Simulation summary

Within B3LYP-D4/C-PCM, the fourth transition state in the aqueous oxidation of the Si-H bond of SiH2(NH2)-H (a cluster model of hydrogen-rich nitride or polysilazane) by HO2⁻ (3 further explicit waters, etchant at 1 mol/L, multistep oxidation; at this point: H-O forms, Si-H breaks and O-O breaks) is found to have a Si–H distance to the leaving group of 1.618 Å and an abs(ν_imag) of 741 cm⁻¹. Within ωB97X-D3(BJ), the gas-phase protolysis SiH2Cl2 + PH3 → PH2SiHCl2 + H2 is found to have a r(Si–H) of the reacting bond in the first reactant of 1.47 Å, a MBO(Si–H) for the reacting bond in the first reactant of 0.94, a q_Hirshfeld(Si) in the first reactant of 0.35 e, a H–P bond length (reacting bond, second reactant) of 1.42 Å and a MBO(H–P) for the reacting bond in the second reactant of 0.98. Within ωB97X-D3(BJ), an intermediate of the gas-phase oxidative addition Rh(MeCp) + SiHCl3 → RhH(SiCl3)(MeCp) (triplet, with both the old and the new bonds) is found to have an interatomic distance R(Si-H) for the bond cleaved during the reaction of 1.87 Å, a Si-H MBO (bond broken on reaction) of 0.34, a d(Rh–Si) for the bond formed by the reaction of 2.28 Å, a Mayer bond order of the new Rh–Si bond made by the reaction of 0.88, a d(Rh–H) for the bond formed by the reaction of 1.61 Å and a Mayer bond order of the new Rh–H bond made by the reaction of 0.64. Within B3LYP-D4/C-PCM, the second transition state in the aqueous cleavage of the Si-H bond of Si(OSiH3)2(SiH3)-H (a cluster model of silicon's native oxide) by NH2O⁻ (3 further explicit waters, etchant at 1 mol/L, associative path; at this point: Si-H breaks and H transfer) is found to have a Si–H distance to the leaving group of 2.448 Å and an abs(ν_imag) of 1260 cm⁻¹. the gas-phase oxidative addition of SiH₂Cl₂ to RhH(PF₃)₃ to form RhH₂(SiHCl₂)(PF₃)₃ was studied in ωB97X-D3(BJ), where its d(Si–H) of the broken bond in the product equals 2.41 Å, its Si–H Mayer bond order in the product (broken bond) equals 0.10, its r(Rh–Si) for the bond formed in the product equals 2.33 Å, its Mayer bond index for the Rh-Si bond formed in the product equals 0.90, its r(Rh–H) for the bond formed in the product equals 1.59 Å and its Mayer bond index for the Rh-H bond formed in the product equals 0.79. the fourth intermediate in the aqueous oxidation of the Si-H bond of SiH(NH2)2-H (a cluster model of hydrogen-rich nitride or polysilazane) by H2O2 (3 further explicit waters, etchant at 1 mol/L, multistep oxidation; at this point: adduct) was studied in B3LYP-D4/C-PCM, where its Si–H distance to the leaving group equals 1.506 Å. Within ωB97X-D3(BJ), the gas-phase oxidative addition Cu(acac) + SiH4 → CuH(SiH3)(acac) (acac: acetylacetonate) (remark: a species has a lower, rearranged form; a species is a high-lying triplet, not what would really form) is found to have a d(Si–H) of the broken bond in the product of 3.34 Å, a Si–H Mayer bond order in the product (broken bond) of 0.00, a r(Cu–Si) for the bond formed in the product of 2.71 Å, a Mayer bond index for the Cu-Si bond formed in the product of 0.30, a r(Cu–H) for the bond formed in the product of 1.51 Å and a Mayer bond index for the Cu-H bond formed in the product of 0.90. Within B3LYP-D4/C-PCM, the intermediate in the aqueous oxidation of the Si-H bond of Si-H on the dimer of a nine-atom cage cut from Si(100) and capped with H (a cluster model of silicon) by H2O2 with F⁻ (3 further explicit waters, etchant at 1 mol/L, its parts already together, multistep oxidation; at this point: adduct) is found to have a Si–H distance to the leaving group of 1.496 Å, a d(Si–O) of the new bond of 1.904 Å and an angle between the newly formed bond and the leaving-group bond of 90 °. Within B3LYP-D4/C-PCM, the second transition state in the aqueous oxidation of the Si-H bond of SiH2(GeH3)-H (a cluster model of SiGe) by H2O2 with F⁻ (3 further explicit waters, etchant at 1 mol/L, its parts already together, multistep oxidation; at this point: H-O forms, Si-H breaks, O-O breaks and H transfer) is found to have a Si–H distance to the leaving group of 1.562 Å and an abs(ν_imag) of 698 cm⁻¹. Within B3LYP-D4/C-PCM, the intermediate in the aqueous cleavage of the Si-H bond of Si(SiH3)(SnH3)(OH)-H (a cluster model of SiGeSn) by HF2⁻ (3 further explicit waters, etchant at 1 mol/L, associative path; at this point: adduct) is found to have a Si–H distance to the leaving group of 1.476 Å, a d(Si–F) of the new bond of 1.706 Å and an angle between the newly formed bond and the leaving-group bond of 98 °. the gas-phase SiH₂I₂ + NH₂ → SiHI₂ + NH₃ abstraction transition state (doublet path) was studied in ωB97X-D3(BJ), where its breaking Si–H bond length equals 1.57 Å, its Mayer bond order of the scissile silicon–hydrogen bond equals 0.75, its distance between the N and H atoms of the bond being made equals 1.52 Å and its Mayer bond order of the forming N-H bond equals 0.26. the SiH₂Cl₂ + Br → SiHCl₂ + HBr abstraction transition state in the gas phase (doublet path) was studied in ωB97X-D3(BJ), where its breaking Si–H bond length equals 2.66 Å, its Mayer bond order of the scissile silicon–hydrogen bond equals 0.06, its distance between the Br and H atoms of the bond being made equals 1.43 Å and its Mayer bond order of the forming Br-H bond equals 0.94. the second transition state in the aqueous cleavage of the Si-H bond of Si-H at a corner of a ten-atom cage cut from silicon and capped with H, as on a (111) face (a cluster model of silicon) by water (helped by NH3) (3 further explicit waters, etchant at 1 mol/L, associative path; at this point: Si-H breaks) was studied in B3LYP-D4/C-PCM, where its Si–H distance to the leaving group equals 2.284 Å and its abs(ν_imag) equals 249 cm⁻¹. the second transition state in the aqueous oxidation of the Si-H bond of SiH2(GeH3)-H (a cluster model of SiGe) by ClO⁻ (3 further explicit waters, etchant at 1 mol/L, multistep oxidation; at this point: H-O forms, Si-H breaks and O-Cl breaks) was studied in B3LYP-D4/C-PCM, where its Si–H distance to the leaving group equals 1.567 Å and its abs(ν_imag) equals 465 cm⁻¹. the product complex of the gas-phase ligand exchange MoH2Cp2 + SiCl4 → MoHCp2Cl + SiHCl3 (singlet) was studied in ωB97X-D3(BJ), where its d(Si–H) for the bond formed by the reaction equals 1.46 Å and its Mayer bond order of the new Si–H bond made by the reaction equals 0.94. the gas-phase protolysis SiH3N(CH3)2 + CH3C(O)OH → SiH2(N(CH3)2)(OC(CH3)(O)) + H2 was studied in ωB97X-D3(BJ), where its r(Si–H) of the reacting bond in the first reactant equals 1.49 Å, its MBO(Si–H) for the reacting bond in the first reactant equals 0.95, its q_Hirshfeld(Si) in the first reactant equals 0.34 e, its H–O bond length (reacting bond, second reactant) equals 0.97 Å and its MBO(H–O) for the reacting bond in the second reactant equals 0.95. Within ωB97X-D3(BJ), the gas-phase ligand exchange SiH2Br2 + BH3 → SiH3Br + BH2Br is found to have a r_Si–H (new bond in product 1) of 1.48 Å, a Mayer bond order of the first product's new silicon–hydrogen bond of 0.95, a charge on Si in the first product from Hirshfeld population analysis of 0.31 e, a B–Br internuclear separation for the new bond in the second-listed product of 1.89 Å, a Mayer bond order (MBO) of the newly formed B–Br bond in the second product of 1.34 and a q(B) (Hirshfeld, second product) of 0.15 e. Within B3LYP-D4/C-PCM, the intermediate in the aqueous cleavage of the Si-H bond of SiH2(GeH3)-H (a cluster model of SiGe) by NH2O⁻ (3 further explicit waters, etchant at 1 mol/L, associative path; at this point: adduct) is found to have a Si–H distance to the leaving group of 1.496 Å, a d(Si–O) of the new bond of 1.856 Å and an angle between the newly formed bond and the leaving-group bond of 92 °. the second transition state in the aqueous cleavage of the Si-H bond of SiH2(CH3)-H (a cluster model of hydrogen-rich SiC or SiCO) by F⁻ (3 further explicit waters, etchant at 1 mol/L, associative path; at this point: Si-H breaks and H transfer) was studied in B3LYP-D4/C-PCM, where its Si–H distance to the leaving group equals 1.972 Å and its abs(ν_imag) equals 692 cm⁻¹.